Calculated properties

| crystal | case | theory | remark | O 1s binding energy (referenced to the vacuum level of the adsorbate-free surface, calibrated to one measured line) [eV] | O 1s core-level shift with respect to the substrate line [eV] | initial-state O 1s chemical shift referenced to the substrate signal [eV] | O 1s final-state shift vs. the substrate line [eV] |
|---|---|---|---|---|---|---|---|
| α-cristobalite SiO2 (101) with silanol number α_OH = 4.9 nm⁻² (single silanols) | surface O atom (bonded to H and Si, and to Hf of the adsorbate; level with the adsorbate-free surface's top heavy atom) beside the adsorbed product of the step O-Hf(OEt)3* + H2O → O-Hf(OH)(OEt)2* + EtOH (earlier: Hf(OEt)4 monomer binds at O-H and loses OEt as EtOH), surface coverage 0.61 nm⁻² | r2SCAN ΔSCF on r2SCAN+rVV10 geometries | its lab check passed, but had no case like this; the product may have lower forms | 539.47 | 1.49 | 1.21 | 0.28 |